NaBiSe2 [Fd-3m] by r2SCAN+rVV10 => static permittivity that screens a point charge 45.0
CsN44Si22TiV2W8 [Pm] by r2SCAN meta-GGA => volume 13 Å³ per atom
Ba4Li2O10 [P21/c] by r2SCAN meta-GGA => density 5.06 g/cm³, cohesive energy 4.38 eV/atom
GdCu18In9Ga8O36 [P-3m1] by r2SCAN meta-GGA (remark: the magnetic order is undecided) => largest atomic moment 6.82 μB
CrVO4-type vanadium(III) phosphate by r2SCAN meta-GGA => shear modulus 70 GPa, Young's modulus 175 GPa
AlAs3In2Se6Zn6 [Imm2] by r2SCAN meta-GGA => energy of formation -0.7 eV per atom
S2Sb [C2/m] by r2SCAN+rVV10 => volume 24 Å³ per atom
CuNaSe [P4/nmm] by r2SCAN meta-GGA => electronic permittivity by r2SCAN 7.16